Calculated properties

At the DFT (r2SCAN) level, an interstitial S atom in orthorhombic Ni2Si [Pnma, orthorhombic] (another low site, S next to 5 Ni and 2 Si, 1.54 Å from the nearest ideal Si site) shows a d_min(S-Ni) of 2.06 angstrom and a d_min(S-Si) of 2.08 angstrom.
According to a mean-field microkinetic model on rev-vdW-DF2 (worse than guessing on published processes), Ru thermal ALD on Ru(0001) with Ru(CO)5 as the precursor and HCHO as the co-reactant (doses: 10 Pa for 2 s then 100 Pa for 10 s, with 5 s purges) (remark: this model missed its lab check; the model has no sink for the precursor's carbon, so any that stays limits growth; unlimited, CVD-like growth from an endless supply of gas, with solid C favoured) has a net GPC (Ru, 100 °C) of 3.2 atoms/nm² and a net GPC (Ru, 200 °C) of 1400 atoms/nm².
According to hybrid DFT (HSE06), Ga on In's site next to N on O's site in bixbyite In2O3 [Ia-3] (charge 0, spin 1/2, on the In site with 6 O at a mean 2.19 Å, about C1 symmetry, nucleus: Ga with 4 O at 1.97 to 2.25 Å and 1 N at 2.00 Å, part of the defect, 2.0 Å from the atom with the most spin) (remark: the isotropic part lacks core polarization) has a principal value of A(⁶⁹Ga) closest to zero of -118 MHz, a gallium-69 hyperfine parameter along the principal axis of second-strongest coupling of -119 MHz and a gallium-69 hyperfine parameter along the principal axis of strongest coupling of -123 MHz.
At the RPBE on r2SCAN geometries level, Na_{i} migration in hexagonal NTa [P-62m, hexagonal] (remark: not checked against measurements; may not be converged with the cell's size) shows a formation energy of the highest transition state for Na migration, referenced to bulk Na of 10.99 eV.
At the r2SCAN+rVV10 with HSE06 band edges level, Nb on Zn's site in MgZnSe2 [P-4m2] (an ordered alloy) (remark: such peaks were too low in GaN) shows a peak photon energy emitted if electron capture by the +2 charge state is radiative of 1.74 eV.
At the DFT (r2SCAN) level, an H atom (neighbours Zn at 1.64 Å (which has 3 O), Zn at 1.84 Å (4 O); nearest O at 2.31 and 2.56 Å) at an O vacancy with one H 3.6 Å away (charge 0; as H on metal; the missing O was bonded to 1 In, 1 Ga and 2 Zn; the metals nearest to the vacant site are In at 2.0 Å, In at 2.0 Å, Zn at 2.1 Å, Ga at 2.6 Å and Zn at 3.3 Å) in amorphous multicomponent oxide with In, Ga and Zn cations in a mole ratio of 1:1:2 (remark: not checked against measurements; a learned potential made the glass; it may ionize in a larger cell; this form is never the stable one in HSE06) shows a ¹H a_iso of 15.1 MHz, an A_min(¹H) (hyperfine principal value of smallest magnitude) of 14.3 MHz, a ¹H hyperfine interaction along the principal axis of second-strongest coupling of 14.7 MHz and an A_max(¹H) (hyperfine principal value of largest magnitude) of 16.4 MHz.
According to hybrid DFT (HSE06), O-site vacancy in amorphous quaternary In–Ga–Zn–O, In:Ga:Zn = 1:2:1 (mean over 8 sites with 1 In + 2 Ga around the O site) (remark: a learned potential made the glass; not checked against measurements; the RPA puts such levels lower in energy) has an Ec − E(+2/0), both charge states taken after any downhill hop of -0.26 eV.
At the HISS level, an As dangling bond (backed by one Al, one Ga and one In) with S in place of the As near the interface of Al2O3 on As-terminated In0.5Ga0.5As(001) (1.1 Å into the In0.5Ga0.5As from interface 1, the upper As-terminated (001) face of In0.5Ga0.5As against Al2O3) (remark: one site in one model; shallow levels aren't counted) shows a thermodynamically stable charge state for all Fermi levels in the In0.5Ga0.5As gap of 0.00 e.
According to r2SCAN+rVV10, a polar Pca2_1 Hf0.5Zr0.5O2(001) slab between the Ti faces of two TiN(111) electrodes shorted together (8 cation planes thick, ordered alloy, rock-salt TiN strained to fit the film, abrupt single-domain model, polarization counted from cubic fluorite, with Nb in place of the metal of the electrode's first plane at its top interface, polarized toward the top interface) (remark: not checked against measurements; the reference film became distorted at an interface) has a shift of the top interface's electron barrier from the unmodified interface's of 1.44 eV.
According to HSE06-D3(BJ)//r2SCAN+rVV10, the reaction N2H4(g) → N2H3* + H* (dissociative adsorption; N2H3 goes to the In atom and H to the N atom) at two bonded surface atoms (bare In and bare N) on clean InN(11-20) (1.40 nm² cell) (remark: r2SCAN+rVV10 missed its lab check on barriers; a higher saddle may lie on the way) has an activation barrier relative to the adsorbed state of 1.16 eV, a transition-state energy relative to the separated reactants of -0.83 eV and a reverse barrier height with respect to an intermediate of 0.62 eV.
According to optB86b-vdW on r2SCAN geometries, Sc solute in orthorhombic Si2Ti [Fddd, orthorhombic] (rich limits set by the pure elements or spontaneous vacancies, ignoring other compounds) (remark: the same calculation in r2SCAN missed its lab check; this route is in doubt) has a Q (V_Ti mechanism, equilibrium, Ti-rich, from the most stable site) of 8.14 eV and an equilibrium activation energy Q for diffusion via Ti vacancies in the Si-rich limit, measured from its lowest-energy site of 5.99 eV.
At the rev-vdW-DF2 level, Co(iPr-dad) adsorbed on Co/Si-terminated CoSi(100) precovered with 15.4 Si per nm² (1.56 nm² cell, iPr-dad: 1,4-diisopropyl-1,4-diazabutadiene) (remark: this method missed its lab check on clean surfaces; the surface itself rearranges; the layer rearranges into a higher form than its reference, and a lower one may exist; the layer is metastable) shows a formation energy relative to Co(s), CH4(g), NH3(g) and H2(g) of 5.10 eV and a shift in adsorption energy vs. the clean surface (positive if weaker) of -0.74 eV.
At the TASK level, a Ga vacancy near the interface of SiO2 on the polar faces of GaN (5.9 Å into the GaN from interface 1, the Ga face, (0001), of GaN against SiO2, at a site bonded to 4 N) (remark: one site in one model; a metastable level in HSE06; the defect moves or rebonds away from this site; not converged with the cell's size; an unsure charge correction; the same calculation in HSE06 missed its lab check) shows an Et − Ev (+3/0), GaN of 0.11 eV.
At the rev-vdW-DF2//r2SCAN+rVV10 level, the reaction 1/2 Br2(g) → Br(surface) on 4H-SiC(11-20) with 1.9 Br per nm² adsorbed onto the initially bare surface (1.07 nm² cell) (remark: r2SCAN+rVV10 missed its lab check on metals) shows an avg. reaction energy, zero to current coverage of -1.83 eV.
According to r2SCAN on HSE06 geometries, the complex formed by Hf-site Sc and O-site N in ferroelectric orthorhombic HfO2 (charge +1, spin 1/2, on the O site with 3 Hf at a mean 2.10 Å, about C1 symmetry, nucleus: Sc with 6 O at 1.99 to 2.27 Å and 1 N at 2.08 Å, part of the defect, 2.08 Å from the atom with the most spin) (remark: transition-metal guests' couplings missed their lab check; the electron may be partly the host's own) has an isotropic ⁴⁵Sc hyperfine coupling constant A_iso of -10.6 MHz and a ⁴⁵Sc dipolar hyperfine coupling constant T (A∥ = a_iso + 2T) of 3.66 MHz.
According to r2SCAN + Kubo-Greenwood on PBEsol geometries, randomly distributed O interstitials in orthorhombic Co2Si [Pnma, orthorhombic] (6.2 per 100 lattice sites, begun with parallel moments, atoms at rest, averaged over directions) (remark: not checked against measurements; the host has few or slow carriers, so it may be off severalfold; any ferromagnetism of this host is weak, and may not be real; this functional tends to overestimate metals' moments) has a residual electrical resistivity of the up-spin subband alone (initial moments taken as spin up) of 300 uOhm cm and a spin-resolved residual resistivity for spin opposite to the starting magnetization of 500 uOhm cm.
At the rev-vdW-DF2 on r2SCAN+rVV10 geometries level, the reaction Se-Se + HBr → Se-Br + H-Se of one molecule with one Se-Se bond in amorphous-phase GeSe2 (mean over 3 typical bonds) (remark: the same calculation in r2SCAN+rVV10 missed its lab check on reaction energies; a learned potential made the glass; many such bonds gave no path; at some sites the attacked bond doesn't fully break; at some sites it includes a lasting rearrangement of the glass) shows an energy of the product minus that of the free molecule plus the empty glass of 0.12 eV.
At the r2SCAN+rVV10 level, initially bare rutile-phase SnO2(110) with O replaced by F (2 F per O) at an areal density of 4.7 O nm⁻² (1.29 nm² cell) (remark: sensitive to the slab's thickness) shows a valence band maximum of the slab's upper half relative to vacuum of -9.83 eV and a local LUMO energy in the slab's upper half (vacuum level as zero) of -7.22 eV.
At the r2SCAN+rVV10 level, an O atom (in C2H7O3Si; bonded to C and Si; accepting an H bond from O) of the adsorbed product of the step O-Si(OMe)3* + H2O → O-Si(OH)(OMe)2* + MeOH (earlier: Si(OMe)4 binds at O-H and loses OMe as MeOH) on amorphous SiO2 with a surface OH density of 4.1 nm⁻² (coverage 0.69 per nm²) (remark: one small patch, and a learned potential made the glass; the surface is metastable, as it has a lower form; the product may have lower forms) shows a bonded O–C distance of 1.43 angstrom, a bonded O–Si distance of 1.64 angstrom, a r(H···A) as hydrogen-bond acceptor from O–H of 1.66 angstrom and a perpendicular height above the outermost heavy atom of the adsorbate-free substrate of 0.0 angstrom.
At the HSE06 on r2SCAN geometries level, a Zn atom (bonded to 4 O; to 5 O without the defect; 2.75 Å from the defect) at interstitial H (charge -1; as H on metal; nearest metals Zn at 1.6 Å, Zn at 1.7 Å, Zn at 2.8 Å, Zn at 2.8 Å and Ga at 3.0 Å) in amorphous In-Ga-Zn oxide (In:Ga:Zn = 2:1:3) (remark: such values missed their lab check; a learned potential made the glass; usually not the lowest form at this charge) shows a ⁶⁷Zn quadrupolar coupling constant C_Q of -19.9 MHz.
At the BEEF-vdW on rev-vdW-DF2 geometries level, an ordered monolayer of the amine C18H39N (R-NH2 → RNH2*, R = octadecyl) on bare MgO(100) surface (remark: this kind of calculation missed its lab check) shows a packing density with the lowest energy per molecule among 3.25, 3.79 and 4.55 of 3.25 molecules/nm².
According to harmonic transition-state theory on r2SCAN+rVV10//rev-vdW-DF2, the reaction Ir(MeCp)(cod)* + O* → Ir(MeCp)* + cyclo[CH(O)CH2CH2CHCHCH2CH2CH]* on Ir(100) (cod: 1,5-cyclooctadiene) (remark: the same calculation in rev-vdW-DF2 missed its lab check on barriers; the path may rise further; only an estimate, as no saddle converged; further bonds break past the saddle) has a base-10 logarithm of the per-site forward rate constant in s⁻¹ at 200 °C and unit coverages of -11.4, a base-10 logarithm of the per-site forward rate constant in s⁻¹ at 300 °C and unit coverages of -6.9, a base-10 logarithm of the per-site forward rate constant in s⁻¹ at 400 °C and unit coverages of -3.8 and a log10 of the reverse rate constant in s⁻¹ at 300 °C, per site at unit coverages of -36.8.
According to ωB97X-D3(BJ), the reaction of SiH(CH3)(OCH3)2 with CH3OH to form SiH(OCH3)3 and CH4 in the gas phase has a length of the new silicon–oxygen bond in the first reaction product of 1.64 angstrom, a Si-O Mayer BO (bond formed, product 1) of 1.15, a first product's Hirshfeld charge on silicon of 0.50 e, a r_H–C (new bond in product 2) of 1.10 angstrom and a H–C Mayer bond order in the second product (new bond) of 1.00.
At the r2SCAN+rVV10 level, the reaction Al(NH2)2* + F* → Al vacancy + AlF(NH2)2(g) at a top Al atom (originally bonded to 6 F) on α-AlF3(01-12) at its sixfold site (1.92 nm² cell) (remark: not checked against measurements) shows an E_des(etch product) of 6.58 eV.